| Crystal | Symmetry | System | Functional | Result |
|---|---|---|---|---|
| γ-LiBO₂ | - | (1 1 0)-oriented surface, 7.4 Å thick film | rSCAN | E_vac − E_CBM 0.69 eV |
| CaC2-type LaC₂ | - | (0 0 1)-oriented surface, 9.8 Å thick film | LDA | workfunction 4.34 eV |
| Al5P2As3 | I-4m2 | (100) surface, 7.9 Å film | PBEsol | E_vac − E_CBM 4.40 eV |
| FeRuTaSc | P4mm | (1 1 0)-oriented surface, 6.6 Å thick film | PBEsol | surface energy per unit area 2.53 J m-2 |